Computed values

Compound, Symmetry, System, Method, Remark, Result, measured
Sc8PdCu2, "C2/m, No. 12", "(1 1 0) facet, d_slab = 4.5 Å", HSE06 hybrid DFT, -, electron work function 3.06 eV, -
W, "Pm-3n, No. 223", -, HSE03, doubtful, DOS within ~0.2 eV of E_F 0.257 states/eV per atom, -
Ta3NbRu4, I4/mmm, -, r2SCAN meta-GGA, doubtful: the cell and its end members may not have kept one structure, excess enthalpy over a mechanical mixture of P4/mmm TaRu and P4/mmm NbRu 0.112 meV/atom, -
Ba4SiGe, "R-3m, No. 166", "(11-20) facet, d_slab = 13.9 Å", HSE06 hybrid DFT, doubtful: it includes the strain energy of another functional's geometry, surface energy σ 0.48 J/m2, -
GaAl2B2N5, "Imm2, No. 44", "(0 1 0) facet, d_slab = 14.3 Å", GW (G0W0@r2SCAN), -, theoretical minimum direct energy gap 3.533 eV, -
Si5CGe4, "I-4, No. 82", "vanadium substituting for Si (next to 1 C), 1/15 substitution", r2SCAN meta-GGA, -, total magnetic moment per cell 1 μB; maximum site-projected spin moment 1.096 μB, -
ScBiSb2Se6, "Cm, No. 8", "2D sheet, 2L", DFT-LDA, -, cleavage energy 0.28 J/m2, -
Ba2Ga3Si, P-6m2, "neutral Ga vacancy (site 1 of 3), 24-atom cell", DFT-LDA, -, DOS within ~0.4 eV of E_F 0.560 states/eV per atom, -
SrMg3SnN4, "Cm, No. 8", -, PET-OMAD-S (machine-learned potential), -, isotropic shear modulus μ (Hill approximation) 45.49 GPa; polycrystalline Young's modulus (Hill) 118.4 GPa; Voigt-Reuss-Hill Poisson ratio ν_VRH 0.301; isotropic aggregate V_P 6.037 km/s; v_t (polycrystal) 3.218 km/s; elastic Debye temperature θ_D 443.2 K, -
MnS2, R-3m, -, OFR2, -, maximum site-projected spin moment 2.986 μB, "MnS2 (Pa-3): ordered moment 5 μB (for Mn, 4.2 K)"
La2Rh4AuAs3, "P-4m2, No. 115", -, DFT (PBEsol), "doubtful: the average over energy may be far from the value at the Fermi level itself, and can even change the other way", DOS within ~0.4 eV of E_F 0.591 states/eV per atom, -
Rh2O3(II)-type Fe2O3, -, "Sn(Fe) defect, 1/16 substitution", r2SCAN+rVV10, doubtful: it includes the strain energy of another functional's geometry, substitution energy E_sub 0.19 eV, -